monoclinic AgLi2NaO4Zr (#8) by DFT (PBEsol) (remark: doubtful: the cell and its end members may not have kept one structure) => E_mix (ref. Na2Li2ZrO4 and Ag2Li2ZrO4, both C2/m) 3.609 meV atom⁻¹